Formula & Space group & System & Theory & Remark & Result \\
\hline
gas-phase electron-impact dissociative ionization ZrH4 + e⁻ → H⁺ + ZrH3 + 2e⁻ & - & - & B2GP-PLYP-D3(BJ)//ωB97X-D3(BJ) & not checked against measurements & thermochemical threshold energy at 0 K 16.57 eV \\
cubic MgO & Fm-3m & Cl(O) & HSE06 & a further charge may be stable; this method missed its lab check & highest stable charge 1 e; lowest stable charge 0.00 e \\
Ta(NtBu)(NEt2)3 adsorbed on bare Mo(110) & - & coverage 0.65 per nm², intact & vdW-DF2 & the same calculation in r2SCAN+rVV10 missed its lab check & adsorption energy (negative if bound) -0.92 eV \\
wurtzite ZnO & P6_3mc & As(O), charge state -1, free-carrier scattering neglected, defect concentration 1 × 10²⁰ cm⁻³, T = 300 K, RTA & r2SCAN + T-matrix and Boltzmann transport & this method missed its lab check on dopants that give free carriers; the defect's scattering is probably a little low & phonon frequency (below which 50% of the heat is carried) 2.4 THz; phonon mean free path (below which 50% of the heat is carried) 49 nm \\